Simulation summary

Crystal	Symmetry	System	Functional	Remark	Result
amorphous SiO2 with 4.1 OH/nm²	-	reaction O-H* + Ru(tmm)(CO)3 → O-Ru(CO)3(tmm·H)* (Ru(tmm)(CO)3 = tricarbonyl(trimethylenemethane)ruthenium), 1.45 nm² cell	HSE06-D3(BJ)//r2SCAN+rVV10	not checked against measurements; one patch of a glass that a learned potential made; the reference surface relaxed to a lower form; the slab has a lower form	final-state energy with products adsorbed, relative to reactants at infinite separation -1.08 eV
a-InGaZnO4 (low density, 4.75 g/cc)	-	O atom (bonded to 1 In and 3 Zn; 3.04 Å from the defect) at an O vacancy (charge +2; the missing O was bonded to 1 Ga and 2 Zn; nearest metals Ga at 2.5 Å, Zn at 2.8 Å, Zn at 2.9 Å, In at 3.0 Å and Ga at 3.7 Å)	LAK on r2SCAN geometries	such values missed their lab check; a learned potential made the glass	nuclear quadrupole coupling constant C_Q of ¹⁷O -2.37 MHz
diamond cubic Si	Fd-3m	Sb on Si's site next to interstitial O, charge +1, atom: O with 2 Si at 1.60 to 1.62 Å, part of the defect	HSE06 ΔSCF on r2SCAN geometries	such values missed their lab check; one k-point can split like atoms by about 0.3 eV	O 1s core-level binding energy shift relative to interstitial O in charge state 0 0.46 eV
monoclinic HfO2	P2_1/c, No. 14	fluorine–carbon complex (F_O–C_O), charge +2, spin 1/2, on the O site with 3 Hf at a mean 2.08 Å and the O site with 3 Hf at a mean 2.08 Å, about C1 symmetry, nucleus: Hf with 7 O at 2.03 to 2.23 Å, 3.14 Å from the atom with the most spin	r2SCAN on HSE06 geometries	-	net spin within the atom's Voronoi cell 0.011 electrons
N atom in an interstitial site of the asymmetric 70° (10 -6 -4 1)/(8 -6 -2 -9) GB in hcp Ru	-	site ranked 67 of 130 from the most stable by a learned potential, 0.99 solute atoms per nm²	PBEsol + Landauer transport	the same calculation in r2SCAN missed its lab check on pure metals' clean boundaries	impurity-induced excess boundary resistance (resistance × area) 0.060 fΩ m²; resistance–area product (RA) 0.823 fΩ m²; mean electron reflection probability for incidence from the (10 -6 -4 1) grain 53.6 %; mean electron reflection probability for incidence from the (8 -6 -2 -9) grain 59.2 %; Landauer conductance divided by cross-sectional area 0.6850 ×10¹⁵ S/m²
the reactant complex of the gas-phase abstraction Co(tmeda)Cl2 + SiH3 → Co(tmeda)Cl + SiH3Cl	-	triplet; tmeda: tetramethylethylenediamine	PBE0-D3(BJ)//ωB97X-D3(BJ)	not checked against measurements; spin-contaminated	ΔH(298 K) relative to separated reactants -88.1 kJ mol⁻¹
normal spinel MgAl2O4	-	nitrogen interstitial defect (N_i), in the growth that favours it most, with chemical potentials relative to the elements of -1.03 eV for N	r2SCAN with HSE06 band edges	a lower state may be missing; not checked against measurements	charge-state +2 formation energy (EF at the VB maximum) 3.00 eV; charge-state +1 formation energy (EF at the VB maximum) 4.24 eV; charge-state 0 formation energy (EF at the VB maximum) 6.92 eV; charge-state -1 formation energy (EF at the VB maximum) 10.74 eV; charge-state -2 formation energy (EF at the VB maximum) 17.13 eV; midgap formation energy 6.92 eV
ZnEt2 adsorbed on bare RuAl(110)	-	coverage 1.00 per nm², intact	rev-vdW-DF2	the same calculation in r2SCAN+rVV10 missed its lab check; at best metastable, as a reacted form is lower in r2SCAN+rVV10	adsorption energy (negative if bound) -1.66 eV
Al3Sc	Pm-3m, No. 221	freestanding 1.88 nm (110) film, 13 atomic layers, both faces Al-terminated, 300 K, current along [001]	PBEsol on rescaled r2SCAN geometries	not checked against measurements	ballistic-limit G/W 12.3 G₀/nm; Sharvin conductance per unit cross section GSh/A 0.509 ×10¹⁵ S/m²; ballistic conductance per area normalized to the bulk value 0.870; electrical conductivity normalized to the bulk value for the same constant relaxation time 0.586
bare tungsten(110)	-	HfCl4 adsorbed on a full inhibitor layer of tris(dimethylamino)(methyl)silane (bound by SiMe(NMe2)3 → SiC5H15N2* + C2H6N*; 1.3 per nm²), 1.48 nm² cell	rev-vdW-DF2//r2SCAN+rVV10	not checked against measurements	energy of molecular adsorption, with negative values meaning bound -0.40 eV
vacancy-compensated Ga-doped Hf0.5Zr0.5O2 in the antipolar Pbca structure, 6.25% Ga on cation sites, 1.56% V_O on O sites	-	clamped to the polar phase's (111) plane at -1% biaxial strain, in its own lowest orientation, one quasi-random Hf15Zr15Ga2O63 cell	HSE06 on r2SCAN+rVV10 geometries	not checked against measurements	energy referenced to the polar Pca21 film 2.6 meV per formula unit
surface reaction COH_ads → CO_ads + H_ads on single-crystal Mo(110)	-	-	RPBE//rev-vdW-DF2	not checked against measurements	ΔE_rxn (species adsorbed separately) -0.78 eV
clean α-Al2O3(0001) surface	-	Si atom (bonded to 3 O of the surface) of reacted SiF2 (split into Si (on O) and 2 × F (on Al)), coverage 0.73 per nm²	r2SCAN+rVV10	other products may be lower	shortest adsorbate–surface Si–O distance 1.81 Å; longest adsorbate–surface Si–O bond 1.89 Å; height along the surface normal, measured from the adsorbate-free slab's topmost heavy atom 1.1 Å